Calculated properties

At the RPBE on rescaled r2SCAN geometries level, interstitial He (Heᵢ) diffusion in Mo₃Al (No. 223) (remark: not checked against measurements) shows a migration barrier for 3D diffusion without ZPE correction of 0.21 eV and an activation energy for three-dimensional migration including r2SCAN zero-point energy of 0.20 eV.
According to rev-vdW-DF2, the saddle-point geometry for O migrating into the stepped Rh(211) surface (Γ_O = 5.6 nm⁻² (4 atoms per cell), only the most weakly bound adatom displaced, between the most stable site 0–2.15 Å deep and the most stable site 2.15–4.3 Å deep) has a signed vertical distance of O above the clean slab's top atoms of -2.83 Å, a shortest O–Rh distance of 1.88 Å, a shortest distance from this oxygen atom to another oxygen atom of the layer of 3.89 Å and a net charge on oxygen (Bader partitioning) of -0.83 e.
According to DFT-r2SCAN, an O atom (bonded to 3 Ga; 2.52 Å from the defect) at an O vacancy (charge +2; the missing O was bonded to 2 In and 2 Ga; nearest metals Ga at 1.7 Å, Ga at 2.2 Å, In at 2.5 Å, In at 2.9 Å and Ga at 3.1 Å) in amorphous In-Ga-O with In:Ga = 1:5 (remark: not checked against measurements; a learned potential made the glass; includes a lasting rearrangement of the glass; without the cell's charged background, about 0.2 eV higher per unit of positive charge; with the core hole its sign may differ) has an initial-state ΔBE(O 1s) vs. the O mean in the defect-free film of 0.34 eV and a defect-induced initial-state shift in the O 1s binding energy of the same atom of 0.09 eV.
According to r2SCAN on PBEsol geometries, randomly distributed Pd_W substitutional defects in tungsten (No. 229) (12.0 defects per 100 lattice sites) has a g(E_F), electronic density of states per atom at the Fermi level of 0.59 states/(eV atom).
According to B3LYP-D4/C-PCM, the first transition state in the aqueous cleavage of the Si-O bond of Si(OH)3-OSi(NH2)3 (a cluster model of silicon oxynitride) by HF2⁻ (3 further explicit waters, etchant at 1 mol/L, associative path; at this point: Si-F forms) has a d(Si–O) for the bond to the leaving group of 1.629 Å, a magnitude of the imaginary wavenumber of 192 1/cm, a r(Si–F, forming) of 2.247 Å and an angle between the forming bond and the leaving-group bond of 84 °.
At the DFT-HSE06 level, a regular Si-Si bond with added H and OH near the interface of Si4O5N2 on Si(001) (0.1 Å into the amorphous Si4O5N2 from interface 2) (remark: one site in one model; its depth differs with its charge; this method missed its lab check) shows an isotropic 29Si hyperfine parameter at the most spin-polarized atom in charge state +1 of -362.1 MHz.
At the DFT-r2SCAN level, a Co atom occupying an Y lattice site in cubic yttrium oxide (No. 206) (Y site in a shell of 6 O, mean radius 2.28 Å, charge states +1 and 0 with net moments of 3 μB and 4 μB respectively, the +1 state being metastable) (remark: the same atoms are lower as another defect; such energies were too low in their lab check) shows a vertical luminescence energy for conduction-band electron capture, initial defect charge +1 of 2.90 eV.
At the r2SCAN+rVV10 level, wurtzite Zn0.67Mg0.33O with Sr on 16.7% of the cation sites (stress-free, one quasi-random Zn24Mg16Sr8O48 cell, single domain) shows a clamped-ion piezoelectric coefficient e33 of -0.41 C/m2, a relaxed-ion minus clamped-ion piezoelectric constant e33 of 1.85 C/m2 and an elastic stiffness coefficient C33, clamped-ion contribution of 251 GPa.
According to r2SCAN+rVV10, Zn_6 cluster on monolayer WS₂ (most stable of the structures adsorbed flat) has a shortest Zn-Zn internuclear distance in the cluster of 2.54 Å, a d_min(S_surf) of 2.99 Å, a Q_Bader of the cluster of 0.51 e, a Σm_Hirshfeld over the cluster atoms (spin only) of 0.0 μ_B and an adhesion energy relative to the free cluster frozen in its supported geometry (positive = bound) of 1.79 eV.
According to PBE0-D4//rev-vdW-DF2, solid Co(C15H23Si2)2 (C15H23Si2 has SMILES C[Si](C)(C)c1cc([Si](C)(C)C)[c-]2ccccc12) (molecular solid crystallizing in P21/c, primitive cell containing 4 formula units) (remark: the same calculation in rev-vdW-DF2 missed its lab check on differences between like compounds) has a static sublimation energy without vibrational contributions of 140.7 kJ/mol, an estimated sublimation enthalpy ΔH_sub at 298 K (static ΔE_sub − 2RT) of 135.8 kJ/mol and a D4 dispersion correction to the static sublimation energy of 167.2 kJ/mol.
At the transition-state theory with Eckart tunneling on ωB97M-V//ωB97X-D3(BJ) level, the gas-phase formation of Ta(CH₃S)Cl₄ and HCl from TaCl₅ and CH₃SH by protonolysis (remark: this method missed its lab check on rates) shows a log₁₀ reaction probability per collision (100 °C, high-pressure limit) of -8.6, a log₁₀ reaction probability per collision (200 °C, high-pressure limit) of -7.8, a log₁₀ reaction probability per collision (300 °C, high-pressure limit) of -7.3 and a log₁₀ reaction probability per collision (400 °C, high-pressure limit) of -6.9.
At the PBE0-D3(BJ) on r2SCAN+rVV10 geometries level, one Ne atom in LaAlO₃ in non-crystalline form (remark: not checked against measurements; a learned potential made the glass; in some cells a structure isn't fully relaxed, or a lower site may be missing) shows a solution energy at the most stable site (relative to the free gas, negative if bound, median of 5 cells) of 0.44 eV.
At the HSE06-D3//r2SCAN+rVV10 level, CO on the α-cristobalite SiO₂(101) facet with 4.9 OCH₃ moieties per nm² (non-dissociative adsorption, θ = 0.61 nm⁻²) (remark: not checked against measurements; at best metastable, as a reacted form is lower in r2SCAN+rVV10) shows an adsorbate binding energy E_b (more negative = stronger binding) of -0.11 eV.
At the DFT-HSE06 level, the La–W complex (La_Zr–W_Hf) in ordered Hf₀.₅Zr₀.₅O₂ (No. 7) (polar orthorhombic phase, Hf and Zr in alternate (001) planes, charge -1, spin 1, about C1 symmetry, nucleus: W with 7 O at 1.93 to 2.26 Å, part of the defect and with the most spin) (remark: transition-metal guests' couplings missed their lab check; the orbital term is left out, and may be large; the isotropic part lacks core polarization; in a test radical the isotropic part was over 25% off the all-electron value) shows an axial hyperfine parameter b for ¹⁸³W (with A∥ = a + 2b) of 9.46 MHz.
At the DFT-HSE06 level, Ga on Al's site next to a vacancy of Al in theta-Al2O3 (C2/m) (charge -2, spin 1/2, on the Al site with 4 O at a mean 1.77 Å and the Al site with 4 O at a mean 1.77 Å, about C1 symmetry, nucleus: O with 4 Al at 1.80 to 2.07 Å, 2.62 Å from the atom with the most spin) shows a N_p↑ − N_p↓ in the atom's PAW sphere of 0.026 electrons.
At the DFT-HSE06 level, W at an interstitial site in trigonal tellurium (each chemical potential set to the energy per atom of the pure element) (remark: an unsure finite-size correction; a lower state may be missing; a hybrid suits this metal reservoir poorly; not checked against measurements) shows an equilibrium charge state for a mid-gap Fermi level of 1 e.
According to RPBE on rescaled rev-vdW-DF2 geometries, Pd_Al in RhAl(110) (Al/Rh-terminated, site depth 4.3 Å) (remark: the same calculation in rev-vdW-DF2 missed its lab check on pure metals) has a ΔE_sub (Pd from Pd(s), Al to Al(s)) of 2.41 eV.
At the PBEsol on r2SCAN geometries level, V on Ti's site in TiSi2 (Fddd) (rich limits set by the pure elements or spontaneous vacancies, ignoring other compounds) (remark: not checked against measurements) shows a solution energy of V under Ti-rich conditions, relative to bulk V of 0.30 eV and a solution energy of V under Si-rich conditions, relative to bulk V of -1.71 eV.
At the DFT-r2SCAN level, the 12 non-hydroxyl O atoms (those within 4 Å of the defect) at interstitial H (charge +1; as a hydroxyl; nearest metals Ga at 2.2 Å, In at 2.6 Å, In at 2.6 Å, In at 2.7 Å and In at 2.7 Å) in amorphous In-Ga-O with In:Ga = 3:1 (remark: not checked against measurements; a learned potential made the glass; without the cell's charged background, about 0.2 eV higher per unit of positive charge) shows a mean O 1s binding energy shift in the initial-state approximation, relative to the same atoms without the defect of 0.17 eV.
According to DFT-r2SCAN, a Li atom occupying a Zn lattice site in zinc selenide (charge -1, Td symmetry, local vibrational mode: the only one, 3-fold degenerate) has a KE(defect Li)/KE(mode) of 0.94.
According to DFT-r2SCAN, the Al–Hf complex (Al_La–Hf_La) in A-lanthanum oxide (ground-state configuration in each charge state) (remark: not checked against measurements) has an algebraically smallest eigenvalue of P_ij, the elastic dipole tensor, in the +1 charge state with E_F at the valence-band edge (positive if the crystal expands) of -23.5 eV, an intermediate principal value of the elastic dipole tensor (positive = expansive) for charge state +1, Fermi level at the VBM of -18.3 eV and a P_max(q = +1, E_F = E_VBM), largest eigenvalue of the elastic dipole tensor (positive = expansion) of 0.8 eV.
According to DFT-HSE06, the carbon interstitial (C_i) in the vicinity of the SiO₂–4H-SiC(11̄00) interface (1.2 Å into the amorphous SiO2 from interface 2, bonded to 1 C + 3 Si at charge +2, bonded to 4 Si at charge -2, Fermi level at the VBM of 4H-SiC, against graphite) (remark: one site in one model; includes a wider rearrangement of the stack; the defect moves or rebonds away from this site; not converged with the cell's size; not checked against measurements) has a defect formation energy in charge state 0 of 2.61 eV.
At the DFT (LDA) level, perovskite BaTiO3 with 4 Sr for Ba and 4 Hf for Ti in 8 formula units (one quasi-random cell, stress-free, space group P1, pseudocubic axes a ≤ b ≤ c, single domain at 0 K and fixed strain) (remark: the same calculation in r2SCAN+rVV10 missed its lab check; the cell is polar, so this may be a frozen ferroelectric's response) shows an avg. static dielectric constant κ of 56.9, a static κ along the a axis of 56.8, a static dielectric constant along b of 61.8 and a static permittivity parallel to the c axis of 52.2.
According to rev-vdW-DF2, an ordered monolayer of the silanetriol C11H24O3Si (O-H* + R-Si(OH)3 → O-Si(OH)2R* + H2O, R = undec-10-enyl) on 4H-SiC(0001), with one OH on each top Si atom (surface density 3.49 molecules per nm², 2 in each cell) (remark: this kind of calculation missed its lab check; on the hexagonally stacked one of this polytype's two terraces; such changes were mostly too negative; the silanes aren't cross-linked; the uncoated slab has two close forms, which differ in work function) has a WF shift vs. uncoated substrate (flat-band vacuum-level step) of 1.03 eV.
At the ωB97M-V/SMD//B3LYP-D4 level, the first-order saddle point in the aqueous H₃O⁺ acid hydrolysis of the Sc-N bond of the Sc(OH)F(H₂O)-NHSc(OH)₂(H₂O) cluster modelling ScN (3 further explicit waters, etchant at 1 mol/L, hydrolysis; at this point: Sc-N breaks and H transfer) shows a WBI of the Sc–N bond to the leaving group of 0.12, an IAO net charge q(Sc) of the central atom of 1.43 e and a partial charge on the leaving nitrogen from intrinsic atomic orbital analysis of -1.01 e.
At the DFT-r2SCAN level, an O atom (bonded to 4 Zn; 3.04 Å from the defect) at an O vacancy holding one H (charge +1; as H on metal; the missing O was bonded to 2 In and 2 Zn; nearest metals Zn at 2.0 Å, Zn at 2.0 Å, In at 2.2 Å, In at 2.9 Å and Zn at 3.2 Å) in amorphous In-Zn-O with In:Zn = 1:5 (remark: not checked against measurements; a learned potential made the glass; without the cell's charged background, about 0.2 eV higher per unit of positive charge; with the core hole its sign may differ) shows an initial-state ΔBE(O 1s) vs. the O mean in the defect-free film of 0.13 eV and a defect-induced initial-state shift in the O 1s binding energy of the same atom of 0.14 eV.
At the r2SCAN+rVV10 level, the etch step *OH + *OH → *O + H2O(g) (H2O forming from OH and a neighbouring OH; once the site has reacted with 2 HF) on pristine (001) facet of anatase TiO₂ (surface area of 1.28 nm² per cell) (remark: the reference surface relaxed to a lower form; the saddle covers only a later part of the step; the surface is metastable, as it has a lower form) shows an oxygen-hydrogen distance in the transition-state geometry, for the bond that forms of 1.28 Å, an interatomic O-H distance in the activated complex (bond cleaved by the reaction) of 1.14 Å, a r‡(O-Ti), shorter of two cleaved bonds of 1.97 Å, an O-Ti interatomic distance at the saddle point, longer of two bonds the reaction breaks of 5.91 Å and a lower bound on ν‡, the imaginary frequency at the saddle point of 892 1/cm.
At the ωB97M-V/SMD//B3LYP-D4 with no outer waters level, [Pt(SO₄)(OH)(H₂O)₂]− in water (square planar, singlet, ligand bound by 1 sulfuryl O; ligand, in any protonation state: sulfate) shows an E_HOMO of -8.842 eV, a LUMO energy (may be a diffuse state) of 0.629 eV, a solvation energy ΔE_solv in implicit solvent of -391.8 kJ/mol and a dipole moment μ about the centre of mass of 20.37 D.
According to PBE0-D3(BJ)/SMD//B3LYP-D4 with no outer waters, the aqueous conversion of [Bi(C2O4)2(H2O)3]⁻ (distorted pentagonal bipyramidal, singlet, ligand bound by 4 carboxyl O) to [Bi(C2O4)2(H2O)2]⁻ (pentagonal pyramidal, singlet, ligand bound by 4 carboxyl O) (balanced by liquid water; ligand, in any protonation state: oxalate) (remark: not checked against measurements) has a standard Gibbs energy change at 25 °C of -6.1 kJ/mol.
At the r2SCAN+rVV10 level, monolayer NbOFCl of NbOI₂ type, F-top and Cl-bottom (relaxed from a polar initial structure) (remark: not checked against measurements; another form is lower than the polar one) shows a geometric thickness (between the outermost planes of atomic centers) of 3.50 Å, a 2D in-plane polarization P_in of 115 pC/m, an electrostatic potential difference (top vacuum minus bottom vacuum) of -0.976 V and a Z_eff per metal atom over its polar displacement of 10.0 e.
At the HSE06//r2SCAN+rVV10 level, an individual Cr atom on an uncovered InAs(110) substrate (remark: the same calculation in r2SCAN+rVV10 missed its lab check on barriers; the adatom is metastable, as it's lower once it enters or rearranges the surface; it may sink or react before it hops; it lies within the top layers, so is no ordinary adatom; the saddle lies beneath the surface) shows a hopping diffusion barrier E_hop along the next-easiest direction after the easiest of 0.703 eV.
According to PBEsol on HSE06 geometries, the N–vacancy complex (N_P–V_P) in gallium phosphide (charge 0, spin 1/2, about C1 symmetry, nucleus: P with 4 Ga at 2.35 to 2.38 Å, 6.16 Å from the atom with the most spin) (remark: this charge is never the stable one; the isotropic part lacks core polarization; in a test radical the isotropic part was over 25% off the all-electron value) has a ³¹P Fermi contact hyperfine constant of 62.8 MHz and an anisotropic part of the ³¹P hyperfine tensor, (A∥ − a_iso)/2 of 6.72 MHz.